DFT results

crystal; system; functional; remark; adsorption energy (negative if bound) [eV]; formation energy (against H2O(g), CH4(g), HF(g) and H2(g)) [eV]
Hhfac adsorbed on Al/Cu-terminated η2-CuAl(001) (axes b < c < a); Hhfac: hexafluoroacetylacetone (enol); r2SCAN+rVV10//rev-vdW-DF2; the same calculation in rev-vdW-DF2 missed its lab check; -3.23; 7.34